{"compound": "monoclinic HfO2", "space_group": "P21/c", "system": "La on Hf's site next to interstitial Li, charge +1, spin 1/2, about C1 symmetry, nucleus: La with 7 O at 2.23 to 2.47 Å, part of the defect, 4.44 Å from the atom with the most spin", "method": "HSE06", "N↑ − N↓ in the atom's Voronoi cell [electrons]": 0.012, "atomic s spin population ρ_s (PAW sphere) [electrons]": 0.002, "net p-electron spin within the atom's projector augmented-wave sphere [electrons]": 0.008, "d contribution to the site's PAW-sphere spin magnetisation [electrons]": 0.001, "N_f↑ − N_f↓ in the atom's PAW sphere [electrons]": 0.001}